DFT results

GeSi5N8 in Pm, +1.5% uniaxial deformation along [010] by DFT-PBE => mean electron mass 0.47 electron masses
Li2AuCl3 in P-3m1 by DFT-PBE => mean electron mass 0.48 electron masses
MgZn4O5 in C2/m, -0.5% equibiaxial strain in (001) by DFT-PBEsol => mean electron mass 0.22 electron masses
GaP in R-3m, +1% equibiaxial strain in (11-20) by DFT-PBEsol (remark: doubtful) => mean electron mass 0.25 electron masses [observed: unstrained GaP (F-43m): electron mass 0.254 m_e]